With G0W0@ωB97X-D3(BJ)//ωB97X-D3(BJ), we obtain for gaseous GeMeBr2 (name: dibromo(methyl)germanium) (remark: not checked against measurements) a negative of the energy of occupied level 13 relative to vacuum, counted from the highest, degenerate levels grouped of 23.9 eV and a negative of the energy of occupied level 14 relative to vacuum, counted from the highest, degenerate levels grouped of 24.4 eV.
With G0W0@ωB97X-D3(BJ)//ωB97X-D3(BJ), we obtain for gaseous FeCp (name: (cyclopentadienyl)iron) (remark: not checked against measurements; a ground state's spin is unsure) a negative of the energy of occupied level 13 relative to vacuum, counted from the highest, degenerate levels grouped of 14.1 eV, a negative of the energy of occupied level 14 relative to vacuum, counted from the highest, degenerate levels grouped of 14.1 eV, a negative of the energy of occupied level 15 relative to vacuum, counted from the highest, degenerate levels grouped of 17.8 eV, a negative of the energy of occupied level 16 relative to vacuum, counted from the highest, degenerate levels grouped of 17.9 eV, a negative of the energy of occupied level 17 relative to vacuum, counted from the highest, degenerate levels grouped of 18.2 eV and a negative of the energy of occupied level 18 relative to vacuum, counted from the highest, degenerate levels grouped of 22.7 eV.
With G0W0@ωB97X-D3(BJ)//ωB97X-D3(BJ), we obtain for gaseous Mo(C4H6)(CO)2 (name: (butadiene)dicarbonylmolybdenum) (remark: not checked against measurements) a negative of the energy of occupied level 13 relative to vacuum, counted from the highest, degenerate levels grouped of 17.6 eV, a negative of the energy of occupied level 14 relative to vacuum, counted from the highest, degenerate levels grouped of 17.9 eV, a negative of the energy of occupied level 15 relative to vacuum, counted from the highest, degenerate levels grouped of 18.2 eV, a negative of the energy of occupied level 16 relative to vacuum, counted from the highest, degenerate levels grouped of 20.8 eV, a negative of the energy of occupied level 17 relative to vacuum, counted from the highest, degenerate levels grouped of 23.2 eV and a negative of the energy of occupied level 18 relative to vacuum, counted from the highest, degenerate levels grouped of 25.7 eV.
With G0W0@ωB97X-D3(BJ)//ωB97X-D3(BJ), we obtain for gaseous MoCl5(thf) (name: pentachloro(tetrahydrofuran)molybdenum) (remark: not checked against measurements) a negative of the energy of occupied level 13 relative to vacuum, counted from the highest, degenerate levels grouped of 13.2 eV, a negative of the energy of occupied level 14 relative to vacuum, counted from the highest, degenerate levels grouped of 13.3 eV, a negative of the energy of occupied level 15 relative to vacuum, counted from the highest, degenerate levels grouped of 13.4 eV, a negative of the energy of occupied level 16 relative to vacuum, counted from the highest, degenerate levels grouped of 13.5 eV, a negative of the energy of occupied level 17 relative to vacuum, counted from the highest, degenerate levels grouped of 13.6 eV and a negative of the energy of occupied level 18 relative to vacuum, counted from the highest, degenerate levels grouped of 13.6 eV.
Calculations on gaseous Pd(PF3)3 (name: tris(trifluorophosphine)palladium) with G0W0@ωB97X-D3(BJ)//ωB97X-D3(BJ) (remark: not checked against measurements) yield a negative of the energy of occupied level 13 relative to vacuum, counted from the highest, degenerate levels grouped of 39.9 eV.
Calculations on gaseous CH3OO (name: methylperoxyl radical) with G0W0@ωB97X-D3(BJ)//ωB97X-D3(BJ) (remark: not checked against measurements) yield a negative of the energy of occupied level 13 relative to vacuum, counted from the highest, degenerate levels grouped of 22.6 eV, a negative of the energy of occupied level 14 relative to vacuum, counted from the highest, degenerate levels grouped of 23.1 eV, a negative of the energy of occupied level 15 relative to vacuum, counted from the highest, degenerate levels grouped of 27.0 eV, a negative of the energy of occupied level 16 relative to vacuum, counted from the highest, degenerate levels grouped of 27.9 eV, a negative of the energy of occupied level 17 relative to vacuum, counted from the highest, degenerate levels grouped of 36.1 eV and a negative of the energy of occupied level 18 relative to vacuum, counted from the highest, degenerate levels grouped of 37.1 eV.
Calculations on gaseous AgCp (name: (cyclopentadienyl)silver) with G0W0@ωB97X-D3(BJ)//ωB97X-D3(BJ) (remark: not checked against measurements) yield a negative of the energy of occupied level 13 relative to vacuum, counted from the highest, degenerate levels grouped of 25.7 eV.
Calculations on gaseous SiHMe(OEt)2 (name: diethoxy(methyl)silane (DEMS)) with G0W0@ωB97X-D3(BJ)//ωB97X-D3(BJ) yield a negative of the energy of occupied level 13 relative to vacuum, counted from the highest, degenerate levels grouped of 16.7 eV and a negative of the energy of occupied level 14 relative to vacuum, counted from the highest, degenerate levels grouped of 17.8 eV.
Calculations on gaseous CoBr(CO) (name: bromo(carbonyl)cobalt) with G0W0@ωB97X-D3(BJ)//ωB97X-D3(BJ) (remark: not checked against measurements) yield a negative of the energy of occupied level 13 relative to vacuum, counted from the highest, degenerate levels grouped of 17.2 eV, a negative of the energy of occupied level 14 relative to vacuum, counted from the highest, degenerate levels grouped of 20.3 eV, a negative of the energy of occupied level 15 relative to vacuum, counted from the highest, degenerate levels grouped of 22.6 eV and a negative of the energy of occupied level 16 relative to vacuum, counted from the highest, degenerate levels grouped of 36.2 eV.
Calculations on gaseous Rh(SiH3)(CO)4 (name: tetracarbonyl(silyl)rhodium) with G0W0@ωB97X-D3(BJ)//ωB97X-D3(BJ) (remark: not checked against measurements) yield a negative of the energy of occupied level 13 relative to vacuum, counted from the highest, degenerate levels grouped of 35.3 eV.
With G0W0@ωB97X-D3(BJ)//ωB97X-D3(BJ), we obtain for gaseous Ru(C2H4)(CO)3 (name: tricarbonyl(ethylene)ruthenium) (remark: not checked against measurements) a negative of the energy of occupied level 13 relative to vacuum, counted from the highest, degenerate levels grouped of 19.0 eV, a negative of the energy of occupied level 14 relative to vacuum, counted from the highest, degenerate levels grouped of 20.0 eV, a negative of the energy of occupied level 15 relative to vacuum, counted from the highest, degenerate levels grouped of 24.8 eV and a negative of the energy of occupied level 16 relative to vacuum, counted from the highest, degenerate levels grouped of 34.4 eV.
With G0W0@ωB97X-D3(BJ)//ωB97X-D3(BJ), we obtain for gaseous Zr(OiPr)2 (name: diisopropoxozirconium) (remark: not checked against measurements; a ground state's spin is unsure; spin-contaminated) a negative of the energy of occupied level 13 relative to vacuum, counted from the highest, degenerate levels grouped of 19.2 eV, a negative of the energy of occupied level 14 relative to vacuum, counted from the highest, degenerate levels grouped of 19.4 eV, a negative of the energy of occupied level 15 relative to vacuum, counted from the highest, degenerate levels grouped of 22.6 eV, a negative of the energy of occupied level 16 relative to vacuum, counted from the highest, degenerate levels grouped of 24.4 eV, a negative of the energy of occupied level 17 relative to vacuum, counted from the highest, degenerate levels grouped of 29.8 eV and a negative of the energy of occupied level 18 relative to vacuum, counted from the highest, degenerate levels grouped of 36.6 eV.
Calculations on gaseous Ni(C2H4)(CO) (name: carbonyl(ethylene)nickel) with G0W0@ωB97X-D3(BJ)//ωB97X-D3(BJ) (remark: not checked against measurements) yield a negative of the energy of occupied level 13 relative to vacuum, counted from the highest, degenerate levels grouped of 24.5 eV and a negative of the energy of occupied level 14 relative to vacuum, counted from the highest, degenerate levels grouped of 34.5 eV.
With G0W0@ωB97X-D3(BJ)//ωB97X-D3(BJ), we obtain for gaseous Mo(iPr)F5 (name: pentafluoro(isopropyl)molybdenum) (remark: not checked against measurements) a negative of the energy of occupied level 13 relative to vacuum, counted from the highest, degenerate levels grouped of 16.6 eV, a negative of the energy of occupied level 14 relative to vacuum, counted from the highest, degenerate levels grouped of 17.1 eV, a negative of the energy of occupied level 15 relative to vacuum, counted from the highest, degenerate levels grouped of 17.5 eV, a negative of the energy of occupied level 16 relative to vacuum, counted from the highest, degenerate levels grouped of 17.9 eV, a negative of the energy of occupied level 17 relative to vacuum, counted from the highest, degenerate levels grouped of 20.2 eV and a negative of the energy of occupied level 18 relative to vacuum, counted from the highest, degenerate levels grouped of 23.3 eV.
Calculations on gaseous FeCpH(CO) (name: carbonyl(cyclopentadienyl)hydridoiron) with G0W0@ωB97X-D3(BJ)//ωB97X-D3(BJ) (remark: not checked against measurements) yield a negative of the energy of occupied level 13 relative to vacuum, counted from the highest, degenerate levels grouped of 14.2 eV, a negative of the energy of occupied level 14 relative to vacuum, counted from the highest, degenerate levels grouped of 14.2 eV, a negative of the energy of occupied level 15 relative to vacuum, counted from the highest, degenerate levels grouped of 15.6 eV, a negative of the energy of occupied level 16 relative to vacuum, counted from the highest, degenerate levels grouped of 15.7 eV, a negative of the energy of occupied level 17 relative to vacuum, counted from the highest, degenerate levels grouped of 15.9 eV and a negative of the energy of occupied level 18 relative to vacuum, counted from the highest, degenerate levels grouped of 17.9 eV.
Calculations on gaseous Pt(OAc)2 (name: bis(acetato)platinum) with G0W0@ωB97X-D3(BJ)//ωB97X-D3(BJ) (remark: not checked against measurements) yield a negative of the energy of occupied level 13 relative to vacuum, counted from the highest, degenerate levels grouped of 14.9 eV, a negative of the energy of occupied level 14 relative to vacuum, counted from the highest, degenerate levels grouped of 16.5 eV, a negative of the energy of occupied level 15 relative to vacuum, counted from the highest, degenerate levels grouped of 16.6 eV, a negative of the energy of occupied level 16 relative to vacuum, counted from the highest, degenerate levels grouped of 16.9 eV, a negative of the energy of occupied level 17 relative to vacuum, counted from the highest, degenerate levels grouped of 17.3 eV and a negative of the energy of occupied level 18 relative to vacuum, counted from the highest, degenerate levels grouped of 18.9 eV.
With G0W0@ωB97X-D3(BJ)//ωB97X-D3(BJ), we obtain for gaseous FeOCl2 (name: dichlorooxoiron) (remark: not checked against measurements) a negative of the energy of occupied level 13 relative to vacuum, counted from the highest, degenerate levels grouped of 13.8 eV, a negative of the energy of occupied level 14 relative to vacuum, counted from the highest, degenerate levels grouped of 14.0 eV, a negative of the energy of occupied level 15 relative to vacuum, counted from the highest, degenerate levels grouped of 14.4 eV, a negative of the energy of occupied level 16 relative to vacuum, counted from the highest, degenerate levels grouped of 14.8 eV, a negative of the energy of occupied level 17 relative to vacuum, counted from the highest, degenerate levels grouped of 16.1 eV and a negative of the energy of occupied level 18 relative to vacuum, counted from the highest, degenerate levels grouped of 16.1 eV.
With G0W0@ωB97X-D3(BJ)//ωB97X-D3(BJ), we obtain for gaseous ZrF4(SMe2) (name: (dimethyl sulfide)tetrafluorozirconium) (remark: not checked against measurements) a negative of the energy of occupied level 13 relative to vacuum, counted from the highest, degenerate levels grouped of 20.7 eV, a negative of the energy of occupied level 14 relative to vacuum, counted from the highest, degenerate levels grouped of 23.9 eV, a negative of the energy of occupied level 15 relative to vacuum, counted from the highest, degenerate levels grouped of 26.2 eV, a negative of the energy of occupied level 16 relative to vacuum, counted from the highest, degenerate levels grouped of 34.7 eV, a negative of the energy of occupied level 17 relative to vacuum, counted from the highest, degenerate levels grouped of 35.8 eV and a negative of the energy of occupied level 18 relative to vacuum, counted from the highest, degenerate levels grouped of 39.8 eV.
With G0W0@ωB97X-D3(BJ)//ωB97X-D3(BJ), we obtain for gaseous WCp(CO)2 (name: dicarbonyl(cyclopentadienyl)tungsten) (remark: not checked against measurements; a ground state's spin is unsure) a negative of the energy of occupied level 13 relative to vacuum, counted from the highest, degenerate levels grouped of 14.9 eV, a negative of the energy of occupied level 14 relative to vacuum, counted from the highest, degenerate levels grouped of 15.0 eV, a negative of the energy of occupied level 15 relative to vacuum, counted from the highest, degenerate levels grouped of 15.0 eV, a negative of the energy of occupied level 16 relative to vacuum, counted from the highest, degenerate levels grouped of 15.3 eV, a negative of the energy of occupied level 17 relative to vacuum, counted from the highest, degenerate levels grouped of 15.6 eV and a negative of the energy of occupied level 18 relative to vacuum, counted from the highest, degenerate levels grouped of 18.0 eV.
With G0W0@ωB97X-D3(BJ)//ωB97X-D3(BJ), we obtain for gaseous RuBr(CO)4 (name: bromotetracarbonylruthenium) (remark: not checked against measurements) a negative of the energy of occupied level 13 relative to vacuum, counted from the highest, degenerate levels grouped of 16.6 eV, a negative of the energy of occupied level 14 relative to vacuum, counted from the highest, degenerate levels grouped of 16.9 eV, a negative of the energy of occupied level 15 relative to vacuum, counted from the highest, degenerate levels grouped of 17.3 eV, a negative of the energy of occupied level 16 relative to vacuum, counted from the highest, degenerate levels grouped of 19.7 eV, a negative of the energy of occupied level 17 relative to vacuum, counted from the highest, degenerate levels grouped of 20.0 eV and a negative of the energy of occupied level 18 relative to vacuum, counted from the highest, degenerate levels grouped of 22.7 eV.
Calculations on gaseous PMe2(OtBu) (name: (tert-butoxy)dimethylphosphine) with G0W0@ωB97X-D3(BJ)//ωB97X-D3(BJ) yield a negative of the energy of occupied level 13 relative to vacuum, counted from the highest, degenerate levels grouped of 15.9 eV, a negative of the energy of occupied level 14 relative to vacuum, counted from the highest, degenerate levels grouped of 17.2 eV and a negative of the energy of occupied level 15 relative to vacuum, counted from the highest, degenerate levels grouped of 19.3 eV.
Calculations on gaseous AsH(tBu) (name: (tert-butyl)hydridoarsenic) with G0W0@ωB97X-D3(BJ)//ωB97X-D3(BJ) (remark: not checked against measurements) yield a negative of the energy of occupied level 13 relative to vacuum, counted from the highest, degenerate levels grouped of 20.0 eV, a negative of the energy of occupied level 14 relative to vacuum, counted from the highest, degenerate levels grouped of 22.5 eV and a negative of the energy of occupied level 15 relative to vacuum, counted from the highest, degenerate levels grouped of 25.6 eV.
Calculations on gaseous Co(SiCl3) (name: (trichlorosilyl)cobalt) with G0W0@ωB97X-D3(BJ)//ωB97X-D3(BJ) (remark: not checked against measurements) yield a negative of the energy of occupied level 13 relative to vacuum, counted from the highest, degenerate levels grouped of 13.1 eV, a negative of the energy of occupied level 14 relative to vacuum, counted from the highest, degenerate levels grouped of 13.1 eV, a negative of the energy of occupied level 15 relative to vacuum, counted from the highest, degenerate levels grouped of 13.8 eV, a negative of the energy of occupied level 16 relative to vacuum, counted from the highest, degenerate levels grouped of 16.8 eV, a negative of the energy of occupied level 17 relative to vacuum, counted from the highest, degenerate levels grouped of 24.5 eV and a negative of the energy of occupied level 18 relative to vacuum, counted from the highest, degenerate levels grouped of 25.5 eV.
With G0W0@ωB97X-D3(BJ)//ωB97X-D3(BJ), we obtain for gaseous MoCpH(CO) (name: carbonyl(cyclopentadienyl)hydridomolybdenum) (remark: not checked against measurements) a negative of the energy of occupied level 13 relative to vacuum, counted from the highest, degenerate levels grouped of 27.2 eV and a negative of the energy of occupied level 14 relative to vacuum, counted from the highest, degenerate levels grouped of 32.6 eV.
Calculations on gaseous V(NEtMe) (name: (ethylmethylamido)vanadium) with G0W0@ωB97X-D3(BJ)//ωB97X-D3(BJ) (remark: not checked against measurements) yield a negative of the energy of occupied level 13 relative to vacuum, counted from the highest, degenerate levels grouped of 19.1 eV, a negative of the energy of occupied level 14 relative to vacuum, counted from the highest, degenerate levels grouped of 21.1 eV, a negative of the energy of occupied level 15 relative to vacuum, counted from the highest, degenerate levels grouped of 23.8 eV and a negative of the energy of occupied level 16 relative to vacuum, counted from the highest, degenerate levels grouped of 26.9 eV.
Calculations on gaseous ZrCl3(OPh) (name: trichloro(phenoxo)zirconium) with G0W0@ωB97X-D3(BJ)//ωB97X-D3(BJ) (remark: not checked against measurements) yield a negative of the energy of occupied level 13 relative to vacuum, counted from the highest, degenerate levels grouped of 14.7 eV, a negative of the energy of occupied level 14 relative to vacuum, counted from the highest, degenerate levels grouped of 15.0 eV, a negative of the energy of occupied level 15 relative to vacuum, counted from the highest, degenerate levels grouped of 15.4 eV, a negative of the energy of occupied level 16 relative to vacuum, counted from the highest, degenerate levels grouped of 16.1 eV, a negative of the energy of occupied level 17 relative to vacuum, counted from the highest, degenerate levels grouped of 16.7 eV and a negative of the energy of occupied level 18 relative to vacuum, counted from the highest, degenerate levels grouped of 17.9 eV.
Calculations on gaseous ScCl3(thf) (name: trichloro(tetrahydrofuran)scandium) with G0W0@ωB97X-D3(BJ)//ωB97X-D3(BJ) (remark: not checked against measurements) yield a negative of the energy of occupied level 13 relative to vacuum, counted from the highest, degenerate levels grouped of 16.4 eV, a negative of the energy of occupied level 14 relative to vacuum, counted from the highest, degenerate levels grouped of 16.6 eV, a negative of the energy of occupied level 15 relative to vacuum, counted from the highest, degenerate levels grouped of 18.5 eV, a negative of the energy of occupied level 16 relative to vacuum, counted from the highest, degenerate levels grouped of 21.2 eV, a negative of the energy of occupied level 17 relative to vacuum, counted from the highest, degenerate levels grouped of 21.3 eV and a negative of the energy of occupied level 18 relative to vacuum, counted from the highest, degenerate levels grouped of 23.6 eV.
With G0W0@ωB97X-D3(BJ)//ωB97X-D3(BJ), we obtain for gaseous Si(OH)2(OEt) (name: ethoxodihydroxosilicon) (remark: not checked against measurements) a negative of the energy of occupied level 13 relative to vacuum, counted from the highest, degenerate levels grouped of 16.1 eV, a negative of the energy of occupied level 14 relative to vacuum, counted from the highest, degenerate levels grouped of 16.9 eV, a negative of the energy of occupied level 15 relative to vacuum, counted from the highest, degenerate levels grouped of 17.8 eV, a negative of the energy of occupied level 16 relative to vacuum, counted from the highest, degenerate levels grouped of 19.1 eV, a negative of the energy of occupied level 17 relative to vacuum, counted from the highest, degenerate levels grouped of 20.8 eV and a negative of the energy of occupied level 18 relative to vacuum, counted from the highest, degenerate levels grouped of 24.2 eV.
With G0W0@ωB97X-D3(BJ)//ωB97X-D3(BJ), we obtain for gaseous SeOF3 (name: trifluorooxoselenium) (remark: not checked against measurements) a negative of the energy of occupied level 13 relative to vacuum, counted from the highest, degenerate levels grouped of 23.6 eV, a negative of the energy of occupied level 14 relative to vacuum, counted from the highest, degenerate levels grouped of 24.3 eV, a negative of the energy of occupied level 15 relative to vacuum, counted from the highest, degenerate levels grouped of 32.7 eV, a negative of the energy of occupied level 16 relative to vacuum, counted from the highest, degenerate levels grouped of 37.1 eV, a negative of the energy of occupied level 17 relative to vacuum, counted from the highest, degenerate levels grouped of 37.9 eV and a negative of the energy of occupied level 18 relative to vacuum, counted from the highest, degenerate levels grouped of 39.4 eV.
With G0W0@ωB97X-D3(BJ)//ωB97X-D3(BJ), we obtain for gaseous SiH3(OPh) (name: (phenoxy)silane) a negative of the energy of occupied level 13 relative to vacuum, counted from the highest, degenerate levels grouped of 16.0 eV, a negative of the energy of occupied level 14 relative to vacuum, counted from the highest, degenerate levels grouped of 17.3 eV, a negative of the energy of occupied level 15 relative to vacuum, counted from the highest, degenerate levels grouped of 18.5 eV and a negative of the energy of occupied level 16 relative to vacuum, counted from the highest, degenerate levels grouped of 19.9 eV.
With G0W0@ωB97X-D3(BJ)//ωB97X-D3(BJ), we obtain for gaseous Sn(CF3) (name: (trifluoromethyl)tin) (remark: not checked against measurements) a negative of the energy of occupied level 13 relative to vacuum, counted from the highest, degenerate levels grouped of 37.3 eV and a negative of the energy of occupied level 14 relative to vacuum, counted from the highest, degenerate levels grouped of 39.7 eV.
Calculations on gaseous cyclohexanone with G0W0@ωB97X-D3(BJ)//ωB97X-D3(BJ) yield a negative of the energy of occupied level 13 relative to vacuum, counted from the highest, degenerate levels grouped of 18.0 eV and a negative of the energy of occupied level 14 relative to vacuum, counted from the highest, degenerate levels grouped of 19.8 eV.